Computed values

Calculations on the (001) surface of Ag4Cu in C2/c (4.6 Å film) with MEAM (force field) yield an E_surf of 0.80 J/m2.

With vdW-DF-cx, we obtain for a (100)-oriented Cd4HgS4Te surface in Imm2 (slab thickness = 6.4 Å) (remark: doubtful: it includes the strain energy of another functional's geometry) an E_surf of 0.52 J/m2.

Calculations on a (110)-oriented intermetallic Ir4PtAl5 surface in P4/mmm (slab thickness = 8.3 Å) with DFT (LDA) (remark: doubtful: it includes the strain energy of another functional's geometry) yield an E_surf of 2.52 J/m2.

Calculations on the (110) surface of Bi3Te2Se2 in C2/m (8.3 Å film) with DFT-PBEsol yield an E_surf of 0.32 J/m2.

Calculations on a (111)-oriented La6CSb2 surface in Fm-3m (slab thickness = 11.5 Å) with DFT-PBEsol yield an E_surf of 0.69 J/m2.

Calculations on a (110)-oriented intermetallic TiV5Mn4 surface in P4/mmm (slab thickness = 8.1 Å) with DFT (LDA) (remark: doubtful: it includes the strain energy of another functional's geometry) yield an E_surf of 3.31 J/m2.

With SOGGA, we obtain for the (10-10) surface of Ti3Ir2Ge3 in P-62m (12.2 Å film) (remark: doubtful: it includes the strain energy of another functional's geometry) an E_surf of 2.38 J/m2.

Calculations on a (100)-oriented intermetallic Pd5Au surface in C2/m (slab thickness = 9.0 Å) with hybrid DFT (HSE06) (remark: doubtful: it includes the strain energy of another functional's geometry) yield an E_surf of 1.25 J/m2.

With mBEEF, we obtain for the (10-10) surface of Mg3Y3Pd2Au in P-62m (12.9 Å film) (remark: doubtful: it includes the strain energy of another functional's geometry) an E_surf of 1.19 J/m2.

Calculations on the (110) surface of BaB6 in Pm-3m (6.0 Å film) with DFT-PBEsol yield an E_surf of 2.75 J/m2.

Calculations on the (110) face of thorium selenide (ThSe) in Pm-3m (slab thickness = 15.3 Å) with DFT (r2SCAN) yield an E_surf of 1.09 J/m2.

With HSE12s+SOC, we obtain for the (001) face of tantalum molybdenum oxide (Ta2MoO6) in P42/mnm (slab thickness = 17.0 Å) (remark: doubtful: the cell isn't fully relaxed) an E_surf of 2.54 J/m2.

With DFT (r2SCAN), we obtain for the (100) face of strontium antimonide (Sr2Sb) in I4/mmm (slab thickness = 12.4 Å) an E_surf of 0.53 J/m2.

Calculations on a (100)-oriented intermetallic BaMgAuGa2 surface in Imm2 (slab thickness = 8.9 Å) with HISS+SOC (remark: doubtful: it includes the strain energy of another functional's geometry) yield an E_surf of 0.88 J/m2.

Calculations on the (11-20) face of barium hafnium arsenide (BaHfAs2) in P63/mmc (slab thickness = 4.0 Å) with hybrid DFT (HSE06) (remark: doubtful: it includes the strain energy of another functional's geometry) yield an E_surf of 0.54 J/m2.

Calculations on the (100) face of potassium copper vanadium sulfide (K2CuVS4) in Fddd (slab thickness = 4.0 Å) with HSEsol (remark: doubtful: it includes the strain energy of another functional's geometry) yield an E_surf of 0.81 J/m2.

Calculations on a (110)-oriented intermetallic Ta8Ru surface in I4/mmm (slab thickness = 20.7 Å) with DFT (LDA) (remark: doubtful: it includes the strain energy of another functional's geometry) yield an E_surf of 3.07 J/m2.

Calculations on the (11-20) face of scandium indium gallium nitride (Sc4InGaN2) in P-6m2 (slab thickness = 4.8 Å) with r2SCAN+SOC (remark: doubtful: it includes the strain energy of another functional's geometry) yield an E_surf of 1.57 J/m2.

Calculations on the (010) face of thallium indium titanium fluoride (TlInTiF6) in Cm (slab thickness = 12.1 Å) with DFT-PBEsol yield an E_surf of 0.10 J/m2.

Calculations on a (010)-oriented intermetallic Pt2AuZn6 surface in C2/m (slab thickness = 3.8 Å) with DFT (r2SCAN) yield an E_surf of 1.18 J/m2.

With TM, we obtain for the (0001) surface of MnPt3 in P63/mmc (9.0 Å film) (remark: doubtful: it includes the strain energy of another functional's geometry) an E_surf of 2.03 J/m2.

Calculations on the (10-10) surface of Hf3Rh2NiGa3 in P-62m (6.1 Å film) with DFT (r2SCAN) yield an E_surf of 2.22 J/m2.

With hybrid DFT (HSE06), we obtain for the (100) surface of AgCuAl2Te4 in I-42m (9.1 Å film) an E_surf of 0.74 J/m2.

Calculations on a (10-10)-oriented intermetallic Y3PtPd2Sn3 surface in P-62m (slab thickness = 19.3 Å) with DFT (r2SCAN) yield an E_surf of 1.35 J/m2.

With HSEsol, we obtain for a (110)-oriented intermetallic MnCo2Ga3 surface in P4/mmm (slab thickness = 5.9 Å) (remark: doubtful: it includes the strain energy of another functional's geometry) an E_surf of 1.21 J/m2.

With SOGGA, we obtain for the (100) face of cerium iridium germanide (CeIr2Ge2) in P4/nmm (slab thickness = 8.4 Å) (remark: doubtful: it includes the strain energy of another functional's geometry) an E_surf of 1.69 J/m2.

With r2SCAN+D3(BJ)-ATM, we obtain for a (110)-oriented intermetallic Mg5Pd4Sn surface in P4/mmm (slab thickness = 4.4 Å) (remark: doubtful: it includes the strain energy of another functional's geometry) an E_surf of 1.18 J/m2.

Calculations on a (101)-oriented intermetallic Ti5Ga3 surface in I4/mcm (slab thickness = 8.9 Å) with DFT-PBEsol yield an E_surf of 2.03 J/m2.

With SCAN+rVV10, we obtain for a (0001)-oriented intermetallic BaMg3 surface in P63/mmc (slab thickness = 8.1 Å) (remark: doubtful: it includes the strain energy of another functional's geometry) an E_surf of 0.57 J/m2.

With hybrid DFT (HSE06), we obtain for a (001)-oriented inverse perovskite Ba3SiO surface (slab thickness = 7.4 Å) an E_surf of 0.36 J/m2.

Calculations on the (100) surface of WMo2Al8 in C2/m (4.5 Å film) with r2SCAN+SOC (remark: doubtful: it includes the strain energy of another functional's geometry) yield an E_surf of 2.24 J/m2.

Calculations on a (110)-oriented chalcopyrite Ga0.5Al0.5As surface (slab thickness = 10.0 Å) with DFT-PBEsol yield an E_surf of 0.77 J/m2.